Calculated properties

We ran DFT-LDA on ordered Hf0.5Zr0.5N [P321] (remark: doubtful: it includes the strain energy of another functional's geometry) and found that its E_mix (ref. ZrN and HfN, both P-62m) is 2.296 meV/atom.